First-principles data

CdHgS2 (P3m1) was studied in HSE06, where its calculated band gap equals 1.1 eV.

Within MGGAC, K2NaPO4 (I-4) is found to have a mean electron effective mass of 0.51 m_e.

InGa3Sb4 (I-42m) was studied in PET-OMAD-S+D3(BJ) (machine-learned potential), where its bulk modulus equals 50 GPa.

ScPt2Zn (I4/mmm) (-1.5% uniaxial strain along [100]) was studied in r2SCAN+SOC, where its density of states within about 0.2 eV of the Fermi level equals 0.297 states/eV per atom, its mean Fermi velocity equals 7.141 10⁵ m/s, its energy relative to the unstrained cell equals 1.482 meV/atom and its uniaxial stress, positive in tension equals -1.893 GPa.